AlNbZrC(10-10) slab (P-3m1, no. 164), thickness t = 8.3 Å
functional: HSE06 hybrid DFT
electronic DOS in a window of about ±0.2 eV centered on the Fermi energy: 0.378 states/eV per atom

MoNbHf₂C₄(11-20) slab (R3m, no. 160), thickness t = 6.4 Å
functional: HSE06 hybrid DFT
electronic DOS in a window of about ±0.2 eV centered on the Fermi energy: 0.297 states/eV per atom

Al₅ZnSc₆(010) slab (Cmmm, no. 65), thickness t = 7.1 Å
functional: HSE06 hybrid DFT
electronic DOS in a window of about ±0.2 eV centered on the Fermi energy: 0.600 states/eV per atom

Cu₂Au₅(001) slab (C2/c, no. 15), thickness t = 7.3 Å
functional: DFT (PBEsol)
remark: doubtful: the cells may differ in a second way, such as a distortion that only some of them made, so their differences needn't come from the stated change
electronic DOS in a window of about ±0.2 eV centered on the Fermi energy: 0.326 states/eV per atom

Fe₂CeP₂(100) slab (I4/mmm, no. 139), thickness t = 7.6 Å
functional: r2SCAN meta-GGA
electronic DOS in a window of about ±0.2 eV centered on the Fermi energy: 1.111 states/eV per atom

Cr₂V(001) slab (I4/mmm, no. 139), thickness t = 17.2 Å
functional: DFT (PBEsol)
electronic DOS in a window of about ±0.2 eV centered on the Fermi energy: 0.630 states/eV per atom
degree of spin polarisation around EF: 8.35 %
maximum local spin moment: 1.966 μB

Ir₃Si₂(11-20) slab (P-3m1, no. 164), thickness t = 6.0 Å
functional: HSE12
electronic DOS in a window of about ±0.2 eV centered on the Fermi energy: 0.339 states/eV per atom

Au₂V₄CN(10-10) slab (P-3m1, no. 164), thickness t = 12.6 Å
functional: DFT (PBEsol)
electronic DOS in a window of about ±0.2 eV centered on the Fermi energy: 0.832 states/eV per atom